TaMn2 Laves phase | PBE0 | local spin moment on Ta 0.19 μ_B | local spin moment on Mn 3.89 μ_B
TaCl3 (C2/m) | revTPSS | local spin moment on Ta 0.00 μ_B
C14 TaFe2 | BEEF-vdW | local spin moment on Ta 0.13 μ_B | local spin moment on Fe 1.84 μ_B
TaV2 Laves phase (Fd-3m) | PBE0 | local spin moment on Ta 0.00 μ_B | local spin moment on V 0.00 μ_B